According to PBEsol, randomly placed Zr vacancies in Zr3Al (space group Pm-3m) (5.8 per 100 lattice sites, or 8% of the Zr sites) has a shortest Al–Al distance of 4.00 Å, a shortest Al–Zr distance of 2.80 Å and a shortest Zr–Zr distance of 2.90 Å.